Computed values

When Sr2Ca4SeTe5 (space group C2/m) (+1% uniaxial strain along [010]) is calculated with PET-OMat-S (machine-learned potential), the volume is 33.5 Å³/atom.
When TiNb2AlC2 (space group P63/mmc) is calculated with r2SCAN+SOC, the volume is 13.1 Å³/atom.
We ran DFT-PBEsol on Cu9In4 (space group P-43m) (at 5 GPa) and found that its volume is 13.7 Å³/atom.
We ran DFT-r2SCAN on FeIn4 (space group Im-3m) (ferromagnetic alignment) and found that its volume is 23.6 Å³/atom.